First-principles data

formula; space group; system; method; remark; result; measured
ordered In0.5Al0.5GaO3; Cm, monoclinic; neutral Ga monovacancy (site 2 of 2), 30-atom supercell, elemental reference states; DFT-PBE; doubtful: it includes the strain energy of another functional's geometry; formation energy 8.6 eV; -
ordered Sn0.25Si0.25Ge0.5(100); Pmn2_1, orthorhombic; H-terminated 4.1 Å slab; DFT-PBE; -; ionization potential 4.9 eV; -
ordered Zr0.5Ti0.5PtSi(100); Pmn2_1, orthorhombic; slab thickness = 7.7 Å; vdW-DF-C09; doubtful: it includes the strain energy of another functional's geometry; surface energy σ 2.8 J/m^2; -
W; Im-3m; (110) surface, 8.9 Å film; RPBE; -; calculated E_gap 0.0 eV; bulk W (Im-3m): band gap 0 eV (a metal, no gap)